DFT results

Within GGA-PBEsol, L11 CuNi (-1.5% uniaxial strain parallel to [0001]) is found to have a mean transverse strain of 0.384 %.

Experiment gives AgCl (Fm-3m) an electronic permittivity of 3.92 (298 K) and a refractive index of 2.096 (chlorargyrite, at 486 nm). Within GGA-PBEsol, rocksalt AgCl [Fm3̄m, #225] is found to have a mean electronic relative permittivity of 5.517, a long-wavelength refractive index (mean over directions) of 2.349 and a birefringence (extraordinary less ordinary index) of 0.000.

Within PBE+U, monoclinic Mn₂InAgO₆ [C2/c, #15] is found to have a net magnetic moment of 0.0 μB/atom.

cubic FeSrBaH₆ [F4̄3m, #216] was studied in SevenNet-0 (machine-learned potential) (remark: without LO-TO splitting), where its highest zone-center phonon frequency equals 1662 cm-1.